DFT results

ZrOTe (space group P4/nmm); SevenNet-0+D3(BJ) (machine-learned potential); formation enthalpy: -2.15 eV per atom
Ca2Rh6B (space group Fm-3m); DFT (r2SCAN); electronic density of states near the Fermi level (within about 0.4 eV): 0.739 states/eV per atom
Pb₅CdSe₃Te₃ (space group #156); hybrid DFT (HSE06); a-axis length: 4.427 Å; unit cell dimension c: 21.69 Å
LaCoSb₂ (space group #129), (1 0 0) facet, thickness t = 6.5 Å; hybrid DFT (HSE06); largest local magnetic moment (spin contribution): 2.216 Bohr magnetons